a-In–Ga–Zn–O with cation ratio In:Ga:Zn = 1:2:1, O atom (bonded to 2 Ga and 1 Zn; 3.90 Å from the defect) at an O vacancy (charge +2; the missing O was bonded to 2 In, 1 Ga and 1 Zn; nearest metals Ga at 2.1 Å, In at 2.3 Å, Zn at 2.6 Å, In at 3.1 Å and Zn at 3.3 Å) by DFT (r2SCAN) (remark: not checked against measurements; a learned potential made the glass; without the cell's charged background, about 0.2 eV higher per unit of positive charge; with the core hole its sign may differ) → initial-state O 1s binding-energy shift (relative to its element's mean in the defect-free film) 0.40 eV, initial-state O 1s binding-energy shift (relative to the same atom without the defect) 0.55 eV
amorphous Ga-Zn oxide (Ga:Zn = 1:1), O atom (bonded to 1 Ga and 3 Zn; 2.82 Å from the defect) at an O vacancy (charge 0; the missing O was bonded to 2 Ga and 1 Zn; nearest metals Zn at 1.5 Å, Ga at 1.6 Å, Ga at 2.5 Å, Zn at 3.0 Å and Ga at 3.3 Å) by DFT (r2SCAN) (remark: not checked against measurements; a learned potential made the glass; with the core hole its sign may differ) → initial-state O 1s binding-energy shift (relative to its element's mean in the defect-free film) 0.43 eV, initial-state O 1s binding-energy shift (relative to the same atom without the defect) 0.01 eV
amorphous ternary oxide containing indium and zinc in a mole ratio of 1 to 3, O atom (bonded to 2 In and 2 Zn; 3.33 Å from the defect) at interstitial H (charge +1; as a hydroxyl; nearest metals Zn at 2.3 Å, Zn at 2.5 Å, Zn at 2.5 Å, Zn at 2.5 Å and In at 2.6 Å) by DFT (r2SCAN) (remark: not checked against measurements; a learned potential made the glass; without the cell's charged background, about 0.2 eV higher per unit of positive charge; with the core hole its sign may differ) → initial-state O 1s binding-energy shift (relative to its element's mean in the defect-free film) 0.63 eV, initial-state O 1s binding-energy shift (relative to the same atom without the defect) 0.10 eV
a-In–Ga–Zn–O with cation ratio In:Ga:Zn = 2:1:3, O atom (bonded to 2 In and 1 Zn; 3.49 Å from the defect) at an O vacancy holding one H (charge +1; as H on metal; the missing O was bonded to 3 In; nearest metals In at 2.1 Å, In at 2.2 Å, In at 2.6 Å, Ga at 2.7 Å and Ga at 3.2 Å) by DFT (r2SCAN) (remark: not checked against measurements; a learned potential made the glass; without the cell's charged background, about 0.2 eV higher per unit of positive charge; with the core hole its sign may differ) → initial-state O 1s binding-energy shift (relative to its element's mean in the defect-free film) -0.19 eV, initial-state O 1s binding-energy shift (relative to the same atom without the defect) 0.15 eV
amorphous ternary oxide containing indium and zinc in a mole ratio of 1 to 2, O atom (bonded to 4 Zn; 3.32 Å from the defect) at interstitial H (charge -1; as a hydroxyl; nearest metals Zn at 2.3 Å, Zn at 2.4 Å, In at 2.8 Å, Zn at 3.0 Å and In at 3.0 Å) by DFT (r2SCAN) (remark: not checked against measurements; a learned potential made the glass; it may ionize in a larger cell; metals trap two of the electrons, and in HSE06 such forms are almost never as stable as charge +1; without the cell's charged background, about 0.2 eV higher per unit of positive charge; with the core hole its sign may differ) → initial-state O 1s binding-energy shift (relative to its element's mean in the defect-free film) -0.10 eV, initial-state O 1s binding-energy shift (relative to the same atom without the defect) 0.19 eV
amorphous In-Zn oxide (In:Zn = 5:1), O atom (bonded to 4 In; 2.61 Å from the defect) at interstitial H (charge +1; as a hydroxyl; nearest metals Zn at 2.4 Å, In at 2.6 Å, Zn at 2.7 Å, In at 2.7 Å and In at 2.8 Å) by DFT (r2SCAN) (remark: not checked against measurements; a learned potential made the glass; without the cell's charged background, about 0.2 eV higher per unit of positive charge; with the core hole its sign may differ) → initial-state O 1s binding-energy shift (relative to its element's mean in the defect-free film) 0.22 eV, initial-state O 1s binding-energy shift (relative to the same atom without the defect) 0.06 eV
amorphous ternary oxide containing gallium and zinc in a mole ratio of 5 to 1, O atom (bonded to 2 Ga and 1 Zn; 3.36 Å from the defect) at an O vacancy holding two H (charge +2; as one H on metal and a hydroxyl; the missing O was bonded to 2 Ga and 1 Zn; nearest metals Ga at 1.8 Å, Ga at 2.1 Å, Zn at 2.5 Å, Ga at 2.9 Å and Ga at 3.1 Å) by DFT (r2SCAN) (remark: not checked against measurements; a learned potential made the glass; without the cell's charged background, about 0.2 eV higher per unit of positive charge; with the core hole its sign may differ) → initial-state O 1s binding-energy shift (relative to its element's mean in the defect-free film) -0.05 eV, initial-state O 1s binding-energy shift (relative to the same atom without the defect) 0.11 eV
amorphous ternary oxide containing gallium and zinc in a mole ratio of 2 to 1, O atom (neighbours Ga at 1.88 Å (which has 4 O), Zn at 2.01 Å (4 O), Zn at 2.03 Å (4 O), Zn at 2.03 Å (4 O)), defect-free, melt-quenched sample 4 by DFT (r2SCAN) (remark: not checked against measurements; a learned potential made the glass) → initial-state O 1s binding-energy shift (relative to its element's mean in the defect-free film) 0.41 eV
amorphous In-Ga-Zn oxide (In:Ga:Zn = 10:1:1), O atom (bonded to 4 In; 2.92 Å from the defect) at an O vacancy holding one H (charge +1; as H on metal; the missing O was bonded to 3 In and 1 Ga; nearest metals Ga at 1.9 Å, In at 2.3 Å, In at 2.5 Å, In at 2.8 Å and In at 3.5 Å) by DFT (r2SCAN) (remark: not checked against measurements; a learned potential made the glass; without the cell's charged background, about 0.2 eV higher per unit of positive charge; with the core hole its sign may differ) → initial-state O 1s binding-energy shift (relative to its element's mean in the defect-free film) 0.52 eV, initial-state O 1s binding-energy shift (relative to the same atom without the defect) 0.28 eV
amorphous ternary oxide containing indium and zinc in a mole ratio of 1 to 1, O atom (bonded to 1 In and 3 Zn; 2.55 Å from the defect) at interstitial H (charge -1; as H on metal; nearest metals In at 1.9 Å, Zn at 2.0 Å, In at 2.2 Å, In at 3.0 Å and In at 3.4 Å) by DFT (r2SCAN) (remark: not checked against measurements; a learned potential made the glass; usually not the lowest form at this charge; includes a lasting rearrangement of the glass; without the cell's charged background, about 0.2 eV higher per unit of positive charge; with the core hole its sign may differ) → initial-state O 1s binding-energy shift (relative to its element's mean in the defect-free film) -0.20 eV, initial-state O 1s binding-energy shift (relative to the same atom without the defect) -0.26 eV
amorphous In-Ga oxide (In:Ga = 1:5), O atom (bonded to 3 Ga; 3.00 Å from the defect) at an O vacancy holding two H (charge 0; as two H on metals; the missing O was bonded to 1 In and 2 Ga; nearest metals Ga at 2.0 Å, In at 2.0 Å, Ga at 2.4 Å, Ga at 3.0 Å and Ga at 3.2 Å) by DFT (r2SCAN) (remark: not checked against measurements; a learned potential made the glass; with the core hole its sign may differ) → initial-state O 1s binding-energy shift (relative to its element's mean in the defect-free film) 0.37 eV, initial-state O 1s binding-energy shift (relative to the same atom without the defect) 0.30 eV
amorphous In-Ga-Zn oxide (In:Ga:Zn = 1:4:1), O atom (bonded to 1 In and 2 Ga; 2.96 Å from the defect) at an O vacancy holding two H (charge +2; as one H on metal and a hydroxyl; the missing O was bonded to 3 Ga; nearest metals Ga at 1.5 Å, Zn at 2.9 Å, Ga at 3.0 Å, Ga at 3.0 Å and Ga at 3.0 Å) by DFT (r2SCAN) (remark: not checked against measurements; a learned potential made the glass; includes a lasting rearrangement of the glass; without the cell's charged background, about 0.2 eV higher per unit of positive charge; with the core hole its sign may differ) → initial-state O 1s binding-energy shift (relative to its element's mean in the defect-free film) 0.19 eV, initial-state O 1s binding-energy shift (relative to the same atom without the defect) 0.25 eV
amorphous In-Ga-Zn oxide (In:Ga:Zn = 5:1:3), O atom (bonded to 3 In and 1 Ga; to 2 In, 1 Ga and 1 Zn without the defect; 2.74 Å from the defect) at interstitial H (charge -1; as a hydroxyl; nearest metals Zn at 2.6 Å, In at 2.6 Å, Ga at 2.6 Å, Zn at 2.6 Å and Ga at 2.7 Å) by DFT (r2SCAN) (remark: not checked against measurements; a learned potential made the glass; it may ionize in a larger cell; metals trap two of the electrons, and in HSE06 such forms are almost never as stable as charge +1; includes a lasting rearrangement of the glass; without the cell's charged background, about 0.2 eV higher per unit of positive charge; with the core hole its sign may differ) → initial-state O 1s binding-energy shift (relative to its element's mean in the defect-free film) 0.36 eV, initial-state O 1s binding-energy shift (relative to the same atom without the defect) -0.62 eV
In2O3 (amorphous), O atom (bonded to 4 In; 3.28 Å from the defect) at interstitial H (charge +1; as a hydroxyl; nearest metals In at 2.6 Å, In at 2.7 Å, In at 3.1 Å, In at 3.3 Å and In at 3.4 Å) by DFT (r2SCAN) (remark: not checked against measurements; a learned potential made the glass; includes a lasting rearrangement of the glass; without the cell's charged background, about 0.2 eV higher per unit of positive charge; with the core hole its sign may differ) → initial-state O 1s binding-energy shift (relative to its element's mean in the defect-free film) 0.10 eV, initial-state O 1s binding-energy shift (relative to the same atom without the defect) -0.11 eV
amorphous In-Ga-Zn oxide (In:Ga:Zn = 2:3:1), O atom (bonded to 2 In and 1 Ga; 3.04 Å from the defect) at an O vacancy (charge 0; the missing O was bonded to 2 In and 2 Ga; nearest metals In at 1.9 Å, Ga at 1.9 Å, Ga at 2.4 Å, In at 2.4 Å and In at 3.6 Å) by DFT (r2SCAN) (remark: not checked against measurements; a learned potential made the glass; with the core hole its sign may differ) → initial-state O 1s binding-energy shift (relative to its element's mean in the defect-free film) 0.15 eV, initial-state O 1s binding-energy shift (relative to the same atom without the defect) 0.08 eV
a-In–Ga–Zn–O with cation ratio In:Ga:Zn = 2:1:1, O atom (bonded to 4 In; 3.72 Å from the defect) at interstitial H (charge +1; as a hydroxyl; nearest metals Zn at 2.5 Å, In at 2.5 Å, Ga at 2.7 Å, In at 2.7 Å and In at 2.9 Å) by DFT (r2SCAN) (remark: not checked against measurements; a learned potential made the glass; includes a lasting rearrangement of the glass; without the cell's charged background, about 0.2 eV higher per unit of positive charge; with the core hole its sign may differ) → initial-state O 1s binding-energy shift (relative to its element's mean in the defect-free film) -0.13 eV, initial-state O 1s binding-energy shift (relative to the same atom without the defect) 0.05 eV
amorphous In-Ga-Zn oxide (In:Ga:Zn = 1:1:2), O atom (bonded to 2 Ga and 1 Zn; 3.30 Å from the defect) at an O vacancy (charge +2; the missing O was bonded to 2 In and 1 Ga; nearest metals In at 2.3 Å, In at 2.3 Å, Ga at 3.2 Å, Ga at 3.3 Å and Ga at 3.3 Å) by DFT (r2SCAN) (remark: not checked against measurements; a learned potential made the glass; includes a lasting rearrangement of the glass; without the cell's charged background, about 0.2 eV higher per unit of positive charge; with the core hole its sign may differ) → initial-state O 1s binding-energy shift (relative to its element's mean in the defect-free film) 0.76 eV, initial-state O 1s binding-energy shift (relative to the same atom without the defect) 0.20 eV
amorphous In-Ga-Zn oxide (In:Ga:Zn = 3:1:1), O atom (bonded to 2 In and 1 Ga; 3.23 Å from the defect) at an O vacancy with one H 3.6 Å away (charge -1; as H on metal; the missing O was bonded to 3 In; the metals nearest to the vacant site are Ga at 1.7 Å, In at 1.7 Å, In at 2.3 Å, In at 3.1 Å and In at 3.1 Å) by DFT (r2SCAN) (remark: not checked against measurements; a learned potential made the glass; it may ionize in a larger cell; metals trap two of the electrons, and in HSE06 such forms are almost never as stable as charge +1; without the cell's charged background, about 0.2 eV higher per unit of positive charge; with the core hole its sign may differ) → initial-state O 1s binding-energy shift (relative to its element's mean in the defect-free film) -0.21 eV, initial-state O 1s binding-energy shift (relative to the same atom without the defect) -0.09 eV
amorphous ternary oxide containing indium and gallium in a mole ratio of 1 to 2, O atom (bonded to 4 Ga; 2.71 Å from the defect) at an O vacancy (charge 0; the missing O was bonded to 1 In and 2 Ga; nearest metals Ga at 1.6 Å, In at 1.7 Å, Ga at 1.9 Å, Ga at 3.0 Å and Ga at 3.4 Å) by DFT (r2SCAN) (remark: not checked against measurements; a learned potential made the glass; with the core hole its sign may differ) → initial-state O 1s binding-energy shift (relative to its element's mean in the defect-free film) 0.53 eV, initial-state O 1s binding-energy shift (relative to the same atom without the defect) 0.01 eV
amorphous ternary oxide containing indium and gallium in a mole ratio of 2 to 1, O atom (bonded to 2 In and 2 Ga; 4.00 Å from the defect) at interstitial H (charge -1; as H on metal; nearest metals Ga at 1.5 Å, In at 2.5 Å, Ga at 2.6 Å, Ga at 3.1 Å and In at 3.4 Å) by DFT (r2SCAN) (remark: not checked against measurements; a learned potential made the glass; usually not the lowest form at this charge; includes a lasting rearrangement of the glass; without the cell's charged background, about 0.2 eV higher per unit of positive charge; with the core hole its sign may differ) → initial-state O 1s binding-energy shift (relative to its element's mean in the defect-free film) 0.35 eV, initial-state O 1s binding-energy shift (relative to the same atom without the defect) -0.06 eV
a-In–Ga–Zn–O with cation ratio In:Ga:Zn = 4:1:1, O atom (bonded to 2 In and 1 Ga; to 3 In and 1 Ga without the defect; 3.28 Å from the defect) at interstitial H (charge -1; as H on metal; nearest metals In at 1.8 Å, In at 2.1 Å, Zn at 3.0 Å, In at 3.1 Å and In at 3.4 Å) by DFT (r2SCAN) (remark: not checked against measurements; a learned potential made the glass; usually not the lowest form at this charge; without the cell's charged background, about 0.2 eV higher per unit of positive charge; with the core hole its sign may differ) → initial-state O 1s binding-energy shift (relative to its element's mean in the defect-free film) 0.36 eV, initial-state O 1s binding-energy shift (relative to the same atom without the defect) -0.15 eV
a-In–Ga–Zn–O with cation ratio In:Ga:Zn = 3:2:1, O atom (neighbours Ga at 1.88 Å (which has 4 O), Ga at 1.95 Å (5 O), In at 2.18 Å (6 O), Zn at 2.22 Å (5 O); 3.56 Å from the defect) at interstitial H (charge -1; as H on metal; nearest metals Ga at 1.6 Å, Zn at 1.8 Å, Ga at 2.9 Å, Ga at 3.2 Å and In at 3.4 Å) by DFT (r2SCAN) (remark: not checked against measurements; a learned potential made the glass; usually not the lowest form at this charge; without the cell's charged background, about 0.2 eV higher per unit of positive charge; with the core hole its sign may differ) → initial-state O 1s binding-energy shift (relative to its element's mean in the defect-free film) 0.19 eV, initial-state O 1s binding-energy shift (relative to the same atom without the defect) -0.26 eV
amorphous In-Zn oxide (In:Zn = 1:5), O atom (bonded to 2 In and 1 Zn; 3.46 Å from the defect) at interstitial H (charge -1; as a hydroxyl; nearest metals Zn at 2.5 Å, Zn at 2.5 Å, Zn at 2.5 Å, Zn at 2.6 Å and Zn at 3.1 Å) by DFT (r2SCAN) (remark: not checked against measurements; a learned potential made the glass; it may ionize in a larger cell; metals trap two of the electrons, and in HSE06 such forms are almost never as stable as charge +1; without the cell's charged background, about 0.2 eV higher per unit of positive charge; with the core hole its sign may differ) → initial-state O 1s binding-energy shift (relative to its element's mean in the defect-free film) -0.35 eV, initial-state O 1s binding-energy shift (relative to the same atom without the defect) -0.08 eV
amorphous ternary oxide containing indium and gallium in a mole ratio of 1 to 1, O atom (bonded to 1 In and 2 Ga; 2.96 Å from the defect) at an O vacancy holding one H (charge +1; as H on metal; the missing O was bonded to 1 In and 2 Ga; nearest metals Ga at 1.9 Å, In at 2.2 Å, Ga at 2.4 Å, Ga at 2.9 Å and Ga at 3.5 Å) by DFT (r2SCAN) (remark: not checked against measurements; a learned potential made the glass; without the cell's charged background, about 0.2 eV higher per unit of positive charge; with the core hole its sign may differ) → initial-state O 1s binding-energy shift (relative to its element's mean in the defect-free film) 0.34 eV, initial-state O 1s binding-energy shift (relative to the same atom without the defect) 0.11 eV
amorphous InGaZnO4 of low density (5.53 g/cm³), O atom (bonded to 2 Ga and 1 Zn; 3.30 Å from the defect) at an O vacancy (charge 0; the missing O was bonded to 2 In and 2 Ga; nearest metals Ga at 1.8 Å, In at 1.9 Å, Ga at 2.4 Å, In at 2.6 Å and Ga at 3.4 Å) by DFT (r2SCAN) (remark: not checked against measurements; a learned potential made the glass; with the core hole its sign may differ) → initial-state O 1s binding-energy shift (relative to its element's mean in the defect-free film) -0.62 eV, initial-state O 1s binding-energy shift (relative to the same atom without the defect) -0.27 eV
amorphous ternary oxide containing gallium and zinc in a mole ratio of 1 to 2, O atom (bonded to 1 Ga and 3 Zn; 3.06 Å from the defect) at interstitial H (charge -1; as H on metal; nearest metals Zn at 1.6 Å, Ga at 2.9 Å, Zn at 3.0 Å, Zn at 3.2 Å and Ga at 3.4 Å) by DFT (r2SCAN) (remark: not checked against measurements; a learned potential made the glass; usually not the lowest form at this charge; without the cell's charged background, about 0.2 eV higher per unit of positive charge; with the core hole its sign may differ) → initial-state O 1s binding-energy shift (relative to its element's mean in the defect-free film) -0.12 eV, initial-state O 1s binding-energy shift (relative to the same atom without the defect) -0.31 eV
a-In–Ga–Zn–O with cation ratio In:Ga:Zn = 3:1:2, O atom (bonded to 1 In, 1 Ga and 2 Zn; 2.91 Å from the defect) at interstitial H (charge -1; as a hydroxyl; nearest metals Ga at 2.4 Å, Ga at 2.5 Å, In at 2.6 Å, In at 2.7 Å and Zn at 3.2 Å) by DFT (r2SCAN) (remark: not checked against measurements; a learned potential made the glass; it may ionize in a larger cell; metals trap two of the electrons, and in HSE06 such forms are almost never as stable as charge +1; without the cell's charged background, about 0.2 eV higher per unit of positive charge; with the core hole its sign may differ) → initial-state O 1s binding-energy shift (relative to its element's mean in the defect-free film) 0.41 eV, initial-state O 1s binding-energy shift (relative to the same atom without the defect) -0.25 eV
amorphous ternary oxide containing indium and gallium in a mole ratio of 3 to 1, O atom (bonded to 3 In and 1 Ga; 3.91 Å from the defect) at an O vacancy holding one H (charge +1; as H on metal; the missing O was bonded to 3 In and 1 Ga; nearest metals Ga at 2.0 Å, In at 2.1 Å, In at 2.2 Å, In at 2.4 Å and In at 3.6 Å) by DFT (r2SCAN) (remark: not checked against measurements; a learned potential made the glass; without the cell's charged background, about 0.2 eV higher per unit of positive charge; with the core hole its sign may differ) → initial-state O 1s binding-energy shift (relative to its element's mean in the defect-free film) -0.08 eV, initial-state O 1s binding-energy shift (relative to the same atom without the defect) 0.10 eV
amorphous ternary oxide containing gallium and zinc in a mole ratio of 1 to 5, O atom (bonded to 2 Ga and 2 Zn; 3.89 Å from the defect) at interstitial H (charge +1; as a hydroxyl; nearest metals Zn at 2.3 Å, Zn at 2.4 Å, Zn at 2.4 Å, Ga at 2.6 Å and Zn at 3.1 Å) by DFT (r2SCAN) (remark: not checked against measurements; a learned potential made the glass; includes a lasting rearrangement of the glass; without the cell's charged background, about 0.2 eV higher per unit of positive charge; with the core hole its sign may differ) → initial-state O 1s binding-energy shift (relative to its element's mean in the defect-free film) 0.66 eV, initial-state O 1s binding-energy shift (relative to the same atom without the defect) 0.08 eV